Simulation summary

Task: estimate the DFT (r2SCAN) result for Sc2Zr4In3 (space group C2/m).
Answer: elastic stiffness constant C46 11.4 GPa

Task: estimate the DFT (r2SCAN) result for PdRhO2 delafossite.
Answer: elastic stiffness constant C11 251 GPa, elastic stiffness constant C12 128 GPa, elastic stiffness constant C13 164 GPa, elastic stiffness constant C33 460 GPa, elastic stiffness constant C44 43.6 GPa and elastic stiffness constant C14 -8.2 GPa

Task: estimate the DFT (r2SCAN) result for Ag5(PO4)Te (space group P4/nmm).
Answer: elastic stiffness constant C11 80.1 GPa, elastic stiffness constant C12 61.8 GPa, elastic stiffness constant C13 57.8 GPa, elastic stiffness constant C33 84.6 GPa, elastic stiffness constant C44 27.6 GPa and elastic stiffness constant C66 29.1 GPa

Q: What does DFT (r2SCAN) give for CsPO2N2H4 (space group P4_32_12)?
A: The elastic stiffness constant C11 is 37.9 GPa, the elastic stiffness constant C12 is 20.0 GPa, the elastic stiffness constant C13 is 12.0 GPa, the elastic stiffness constant C33 is 39.4 GPa, the elastic stiffness constant C44 is 10.4 GPa and the elastic stiffness constant C66 is 19.1 GPa.

Task: estimate the DFT (r2SCAN) result for MnPd3Ge2 (space group Pnma).
Answer: elastic stiffness constant C11 248 GPa, elastic stiffness constant C12 115 GPa, elastic stiffness constant C13 100 GPa, elastic stiffness constant C22 148 GPa, elastic stiffness constant C23 126 GPa and elastic stiffness constant C33 227 GPa

Q: What does DFT (r2SCAN) give for Pd4Pt5In4 (space group I4/m)?
A: The elastic stiffness constant C16 is 5.9 GPa.

Task: estimate the r2SCAN+U result for CaLaCrTiO6 (space group Pc).
Answer: elastic stiffness constant C44 110 GPa, elastic stiffness constant C55 104 GPa, elastic stiffness constant C66 105 GPa, elastic stiffness constant C15 2.4 GPa, elastic stiffness constant C25 3.5 GPa and elastic stiffness constant C35 -6.2 GPa

Task: estimate the DFT (r2SCAN) result for Y3CoAl3 (space group C2/m).
Answer: elastic stiffness constant C44 68.3 GPa, elastic stiffness constant C55 51.8 GPa, elastic stiffness constant C66 28.3 GPa, elastic stiffness constant C15 -4.7 GPa, elastic stiffness constant C25 8.3 GPa and elastic stiffness constant C35 -4.1 GPa

Q: What does DFT (r2SCAN) give for BiSb3O9 (space group P21/m)?
A: The elastic stiffness constant C11 is 257 GPa, the elastic stiffness constant C12 is 67.4 GPa, the elastic stiffness constant C13 is 123 GPa, the elastic stiffness constant C22 is 326 GPa, the elastic stiffness constant C23 is 37.2 GPa and the elastic stiffness constant C33 is 240 GPa.

Q: What does DFT (r2SCAN) give for LaCu2 (space group P6/mmm)?
A: The elastic stiffness constant C11 is 109 GPa, the elastic stiffness constant C12 is 81.2 GPa, the elastic stiffness constant C13 is 51.8 GPa, the elastic stiffness constant C33 is 83.6 GPa and the elastic stiffness constant C44 is 17.5 GPa.

Task: estimate the DFT (r2SCAN) result for cubic AlF3.
Answer: elastic stiffness constant C11 324 GPa, elastic stiffness constant C12 42.6 GPa and elastic stiffness constant C44 59.2 GPa

Task: estimate the DFT (r2SCAN) result for SrMg2Ga6 (space group Immm).
Answer: elastic stiffness constant C11 97.8 GPa, elastic stiffness constant C12 22.7 GPa, elastic stiffness constant C13 27.9 GPa, elastic stiffness constant C22 101 GPa, elastic stiffness constant C23 28.3 GPa and elastic stiffness constant C33 144 GPa

Task: estimate the DFT (r2SCAN) result for thortveitite-type Cd2V2O7.
Answer: elastic stiffness constant C11 141 GPa, elastic stiffness constant C12 73.0 GPa, elastic stiffness constant C13 84.8 GPa, elastic stiffness constant C22 115 GPa, elastic stiffness constant C23 88.0 GPa and elastic stiffness constant C33 140 GPa

Task: estimate the DFT (r2SCAN) result for ZnSnO2 (space group C2/m).
Answer: elastic stiffness constant C46 5.7 GPa

Task: estimate the r2SCAN+rVV10 result for C16H6Cu2N16 (space group P2_1/c).
Answer: elastic stiffness constant C11 49.1 GPa, elastic stiffness constant C12 15.5 GPa, elastic stiffness constant C13 13.6 GPa, elastic stiffness constant C22 14.8 GPa, elastic stiffness constant C23 12.0 GPa and elastic stiffness constant C33 34.2 GPa

Q: What does r2SCAN+U give for CoMn2Ti3(PO4)6 (space group P1)?
A: The elastic stiffness constant C44 is 61.1 GPa, the elastic stiffness constant C55 is 59.2 GPa, the elastic stiffness constant C66 is 58.7 GPa, the elastic stiffness constant C14 is 1.4 GPa, the elastic stiffness constant C15 is -0.9 GPa and the elastic stiffness constant C16 is 1.0 GPa.

Task: estimate the r2SCAN+rVV10 result for Ca(NH3)2Cl2 (space group Imma).
Answer: elastic stiffness constant C11 45.1 GPa, elastic stiffness constant C12 10.6 GPa, elastic stiffness constant C13 15.2 GPa, elastic stiffness constant C22 29.9 GPa, elastic stiffness constant C23 15.1 GPa and elastic stiffness constant C33 26.3 GPa

Task: estimate the DFT (r2SCAN) result for MgRhPdGa (space group F-43m).
Answer: elastic stiffness constant C11 157 GPa, elastic stiffness constant C12 155 GPa and elastic stiffness constant C44 85.2 GPa

Task: estimate the r2SCAN+rVV10 result for Y2BC (space group C2/m).
Answer: elastic stiffness constant C44 45.9 GPa, elastic stiffness constant C55 43.1 GPa, elastic stiffness constant C66 24.4 GPa, elastic stiffness constant C15 -3.1 GPa, elastic stiffness constant C25 2.0 GPa and elastic stiffness constant C35 2.7 GPa

Task: estimate the DFT (r2SCAN) result for YNiGe2 (space group Cmcm).
Answer: elastic stiffness constant C11 151 GPa, elastic stiffness constant C12 79.0 GPa, elastic stiffness constant C13 71.6 GPa, elastic stiffness constant C22 173 GPa, elastic stiffness constant C23 111 GPa and elastic stiffness constant C33 152 GPa

Task: estimate the DFT (r2SCAN) result for Eu2Pt2O7 (space group Fd-3m).
Answer: elastic stiffness constant C11 299 GPa, elastic stiffness constant C12 143 GPa and elastic stiffness constant C44 97.5 GPa

Q: What does r2SCAN+rVV10 give for C5H9NS2 (space group P-1)?
A: The elastic stiffness constant C44 is 5.0 GPa, the elastic stiffness constant C55 is 8.0 GPa, the elastic stiffness constant C66 is 6.1 GPa, the elastic stiffness constant C14 is 0.0 GPa, the elastic stiffness constant C15 is -3.9 GPa and the elastic stiffness constant C16 is 1.5 GPa.

Task: estimate the r2SCAN+rVV10 result for C8H7N3O4 (space group P-1).
Answer: elastic stiffness constant C45 5.3 GPa, elastic stiffness constant C46 3.6 GPa and elastic stiffness constant C56 -2.9 GPa

Q: What does r2SCAN+rVV10 give for La4GaSe3 (space group Pm-3m)?
A: The elastic stiffness constant C11 is 167 GPa, the elastic stiffness constant C12 is 19.2 GPa and the elastic stiffness constant C44 is 25.0 GPa.